Simulation summary

compound & symmetry & system & functional & remark & result \\
\hline
monoclinic ZrO₂ & P2₁/c & Fe_Zr defect, charge -1, spin 5/2, about C1 symmetry, nucleus: O with 1 Fe at 1.96 Å and 2 Zr at 2.03 to 2.14 Å, 1.96 Å from the atom with the most spin & r2SCAN on HSE06 geometries & in a test radical the isotropic part was over 25% off the all-electron value & isotropic hyperfine parameter a for ¹⁷O -15.9 MHz; ¹⁷O dipolar hyperfine coupling T (A∥ = a_iso + 2T) -2.82 MHz \\
monoclinic HfO₂ & - & C_O-Hᵢ associate, charge 0, spin 1/2, on the O site with 3 Hf at a mean 2.08 Å, about C1 symmetry, nucleus: O with 4 Hf at 2.15 to 2.26 Å, 2.86 Å from the atom with the most spin & PBEsol on HSE06 geometries & this charge is never the stable one & isotropic hyperfine parameter a for ¹⁷O -11.6 MHz; ¹⁷O dipolar hyperfine coupling T (A∥ = a_iso + 2T) -5.01 MHz; electric quadrupole interaction constant eQV_zz/h of O-17 -0.67 MHz; site spin magnetisation (Voronoi-cell integration) 0.037 electrons \\
ZnO & - & N_O-Hᵢ associate, charge +1, spin 1/2, about Cs symmetry, nucleus: O with 4 Zn at 1.89 to 2.00 Å, 3.21 Å from the atom with the most spin & HSE & - & isotropic hyperfine parameter a for ¹⁷O -6.09 MHz; ¹⁷O dipolar hyperfine coupling T (A∥ = a_iso + 2T) -7.67 MHz; electric quadrupole interaction constant eQV_zz/h of O-17 -0.78 MHz; quadrupolar asymmetry parameter ηQ 0.74; site spin magnetisation (Voronoi-cell integration) 0.042 electrons; net s-electron spin within the atom's projector augmented-wave sphere 0.001 electrons \\
alpha-quartz SiO₂ & - & V_Si-Hᵢ associate, charge -2, spin 1/2, about C1 symmetry, nucleus: O with 1 H at 1.40 Å and 1 Si at 1.55 Å, 2.77 Å from the atom with the most spin & DD-PBE0 on HSE06 geometries & - & isotropic hyperfine parameter a for ¹⁷O -5.97 MHz; ¹⁷O dipolar hyperfine coupling T (A∥ = a_iso + 2T) -2.40 MHz; electric quadrupole interaction constant eQV_zz/h of O-17 -2.93 MHz; site spin magnetisation (Voronoi-cell integration) 0.011 electrons \\
alpha-Al₂O₃ & R3̄c & C_O-Hᵢ associate, charge 0, spin 1/2, about C1 symmetry, nucleus: O with 4 Al at 1.86 to 1.99 Å, 2.72 Å from the atom with the most spin & DD-PBE0 on HSE06 geometries & - & isotropic hyperfine parameter a for ¹⁷O -13.8 MHz; ¹⁷O dipolar hyperfine coupling T (A∥ = a_iso + 2T) -5.71 MHz; electric quadrupole interaction constant eQV_zz/h of O-17 2.53 MHz; site spin magnetisation (Voronoi-cell integration) 0.033 electrons \\
ordered Hf₀.₅Zr₀.₅O₂ & Pc & La_Hf defect, polar orthorhombic phase, Hf and Zr in alternate (001) planes, charge +2, spin 3/2, about C1 symmetry, nucleus: O with 2 Zr at 2.09 to 2.34 Å, 1 Hf at 2.20 Å and 1 O at 2.25 Å, 2.78 Å from the atom with the most spin & PBEsol on HSE06 geometries & a lower, rearranged state exists; the defect's images may have set the spin's place & isotropic hyperfine parameter a for ¹⁷O -10.2 MHz; ¹⁷O dipolar hyperfine coupling T (A∥ = a_iso + 2T) -22.5 MHz; electric quadrupole interaction constant eQV_zz/h of O-17 -6.63 MHz; site spin magnetisation (Voronoi-cell integration) 0.441 electrons \\
monoclinic Ga₂O₃ & - & Cr_Ga defect, charge +1, spin 1, on the Ga site with 6 O at a mean 2.00 Å, about Cs symmetry, nucleus: O with 1 Cr at 1.85 Å and 2 Ga at 1.89 Å, 1.85 Å from the atom with the most spin & PBEsol on HSE06 geometries & - & isotropic hyperfine parameter a for ¹⁷O 5.59 MHz; ¹⁷O dipolar hyperfine coupling T (A∥ = a_iso + 2T) 4.68 MHz; electric quadrupole interaction constant eQV_zz/h of O-17 3.52 MHz; site spin magnetisation (Voronoi-cell integration) -0.038 electrons \\
InGaZnO4 & P2/m & N on O's site next to a vacancy of O, Ga and Zn ordered in rows, charge 0, spin 1/2, on the O site with 2 Ga and 2 Zn at a mean 1.99 Å and the O site with 2 Ga and 2 Zn at a mean 2.03 Å, about C1 symmetry, nucleus: O with 2 Ga at 1.88 to 2.07 Å and 2 Zn at 2.02 to 2.04 Å, 2.07 Å from the atom with the most spin & r2SCAN on HSE06 geometries & this charge is never the stable one; in a test radical the isotropic part was over 25% off the all-electron value & isotropic hyperfine parameter a for ¹⁷O -60.2 MHz; ¹⁷O dipolar hyperfine coupling T (A∥ = a_iso + 2T) -9.00 MHz \\